Formula  System  Method  Remark  Result
a-InGaZnO (In:Ga:Zn = 3:2:1)  O atom (bonded to 2 In and 2 Ga; 2.57 Å from the defect) at an O vacancy holding one H (charge -1; as H on metal; the missing O was bonded to 1 In, 2 Ga and 1 Zn; nearest metals Ga at 1.8 Å, Ga at 2.2 Å, In at 2.5 Å, Ga at 3.0 Å and Zn at 3.2 Å)  r2SCAN  not checked against measurements; a learned potential made the glass; it may ionize in a larger cell; metals trap two of the electrons, and in HSE06 such forms are almost never as stable as charge +1; includes a lasting rearrangement of the glass; without the cell's charged background, about 0.2 eV higher per unit of positive charge; with the core hole its sign may differ  initial-state O 1s binding-energy shift (relative to its element's mean in the defect-free film) 0.26 eV; initial-state O 1s binding-energy shift (relative to the same atom without the defect) -0.18 eV
a-Ga2O3  O atom (neighbours Ga at 1.86 Å (which has 4 O), Ga at 1.88 Å (5 O), Ga at 1.95 Å (5 O)), defect-free quenched configuration #6  r2SCAN  not checked against measurements; a learned potential made the glass  initial-state O 1s binding-energy shift (relative to its element's mean in the defect-free film) 0.32 eV
a-In-Zn-O (cation ratio In:Zn = 1:1)  O atom (bonded to 2 In and 2 Zn; 2.98 Å from the defect) at an O vacancy (charge +2; the missing O was bonded to 2 In and 2 Zn; nearest metals In at 2.1 Å, In at 2.2 Å, Zn at 2.4 Å, Zn at 2.7 Å and Zn at 3.3 Å)  r2SCAN  not checked against measurements; a learned potential made the glass; without the cell's charged background, about 0.2 eV higher per unit of positive charge; with the core hole its sign may differ  initial-state O 1s binding-energy shift (relative to its element's mean in the defect-free film) -0.22 eV; initial-state O 1s binding-energy shift (relative to the same atom without the defect) 0.07 eV
low-density amorphous InGaZnO4 (5.53 g/cm³)  O atom (bonded to 1 In, 2 Ga and 1 Zn; 3.95 Å from the defect) at interstitial H (charge +1; as a hydroxyl; nearest metals Zn at 2.4 Å, Ga at 2.7 Å, Zn at 2.8 Å, Ga at 2.8 Å and Zn at 2.9 Å)  r2SCAN  not checked against measurements; a learned potential made the glass; without the cell's charged background, about 0.2 eV higher per unit of positive charge; with the core hole its sign may differ  initial-state O 1s binding-energy shift (relative to its element's mean in the defect-free film) 0.70 eV; initial-state O 1s binding-energy shift (relative to the same atom without the defect) 0.04 eV
a-InGaZnO (In:Ga:Zn = 1:4:1)  O atom (bonded to 1 In, 1 Ga and 1 Zn; 3.18 Å from the defect) at interstitial H (charge +1; as a hydroxyl; nearest metals Ga at 2.4 Å, In at 2.7 Å, Ga at 3.0 Å, Zn at 3.1 Å and Ga at 3.4 Å)  r2SCAN  not checked against measurements; a learned potential made the glass; without the cell's charged background, about 0.2 eV higher per unit of positive charge; with the core hole its sign may differ  initial-state O 1s binding-energy shift (relative to its element's mean in the defect-free film) -0.19 eV; initial-state O 1s binding-energy shift (relative to the same atom without the defect) 0.11 eV
amorphous In-Ga oxide (In:Ga = 1:2)  O atom (bonded to 2 In and 2 Ga; 3.88 Å from the defect) at an O vacancy holding one H (charge +1; as H on metal; the missing O was bonded to 3 In and 1 Ga; nearest metals Ga at 1.9 Å, In at 2.1 Å, In at 2.3 Å, In at 2.7 Å and In at 3.6 Å)  r2SCAN  not checked against measurements; a learned potential made the glass; without the cell's charged background, about 0.2 eV higher per unit of positive charge; with the core hole its sign may differ  initial-state O 1s binding-energy shift (relative to its element's mean in the defect-free film) 0.54 eV; initial-state O 1s binding-energy shift (relative to the same atom without the defect) 0.06 eV
a-InGaZnO (In:Ga:Zn = 2:1:1)  O atom (bonded to 3 In and 1 Zn; 3.05 Å from the defect) at an O vacancy (charge 0; the missing O was bonded to 1 In and 2 Ga; nearest metals Ga at 1.1 Å, Ga at 1.7 Å, In at 2.6 Å, In at 3.0 Å and Zn at 3.3 Å)  r2SCAN  not checked against measurements; a learned potential made the glass; with the core hole its sign may differ  initial-state O 1s binding-energy shift (relative to its element's mean in the defect-free film) -0.37 eV; initial-state O 1s binding-energy shift (relative to the same atom without the defect) -0.04 eV
a-InGaZnO (In:Ga:Zn = 2:1:3)  O atom (bonded to 2 Ga and 1 Zn; 3.76 Å from the defect) at an O vacancy holding two H (charge 0; as two H on metals; the missing O was bonded to 3 In and 1 Zn; nearest metals In at 2.0 Å, In at 2.1 Å, Zn at 2.5 Å, In at 2.6 Å and Zn at 3.2 Å)  r2SCAN  not checked against measurements; a learned potential made the glass; with the core hole its sign may differ  initial-state O 1s binding-energy shift (relative to its element's mean in the defect-free film) -0.23 eV; initial-state O 1s binding-energy shift (relative to the same atom without the defect) 0.04 eV
a-In-Zn-O (cation ratio In:Zn = 1:3)  O atom (bonded to 2 In and 2 Zn; 3.18 Å from the defect) at interstitial H (charge +1; as a hydroxyl; nearest metals Zn at 2.4 Å, Zn at 2.4 Å, Zn at 2.6 Å, In at 2.6 Å and In at 2.9 Å)  r2SCAN  not checked against measurements; a learned potential made the glass; without the cell's charged background, about 0.2 eV higher per unit of positive charge; with the core hole its sign may differ  initial-state O 1s binding-energy shift (relative to its element's mean in the defect-free film) 0.16 eV; initial-state O 1s binding-energy shift (relative to the same atom without the defect) 0.20 eV
a-Ga-Zn-O (cation ratio Ga:Zn = 5:1)  O atom (bonded to 3 Ga; 2.56 Å from the defect) at interstitial H (charge -1; as H on metal; nearest metals Ga at 1.5 Å, Ga at 2.7 Å, Ga at 2.8 Å, Ga at 3.2 Å and Zn at 3.4 Å)  r2SCAN  not checked against measurements; a learned potential made the glass; usually not the lowest form at this charge; without the cell's charged background, about 0.2 eV higher per unit of positive charge; with the core hole its sign may differ  initial-state O 1s binding-energy shift (relative to its element's mean in the defect-free film) 0.53 eV; initial-state O 1s binding-energy shift (relative to the same atom without the defect) -0.08 eV
amorphous In-Ga-Zn oxide (In:Ga:Zn = 10:1:1)  O atom (bonded to 2 In and 1 Ga; 3.19 Å from the defect) at interstitial H (charge +1; as a hydroxyl; nearest metals In at 2.8 Å, Zn at 2.8 Å, In at 2.9 Å, Ga at 3.4 Å and In at 3.7 Å)  r2SCAN  not checked against measurements; a learned potential made the glass; includes a lasting rearrangement of the glass; without the cell's charged background, about 0.2 eV higher per unit of positive charge; with the core hole its sign may differ  initial-state O 1s binding-energy shift (relative to its element's mean in the defect-free film) 0.26 eV; initial-state O 1s binding-energy shift (relative to the same atom without the defect) 0.59 eV
a-Ga-Zn-O (cation ratio Ga:Zn = 1:1)  O atom (bonded to 2 Ga and 1 Zn; 3.18 Å from the defect) at interstitial H (charge -1; as a hydroxyl; nearest metals Zn at 2.6 Å, Ga at 2.6 Å, Zn at 2.7 Å, Zn at 2.8 Å and Ga at 2.9 Å)  r2SCAN  not checked against measurements; a learned potential made the glass; metals trap two of the electrons; without the cell's charged background, about 0.2 eV higher per unit of positive charge; with the core hole its sign may differ  initial-state O 1s binding-energy shift (relative to its element's mean in the defect-free film) -0.31 eV; initial-state O 1s binding-energy shift (relative to the same atom without the defect) -0.33 eV